crystal & symmetry & theory & calculated band gap E$_g$ [eV] \\
\hline
InSeBr & #186 & DD-r2SCANH & 3.06 \\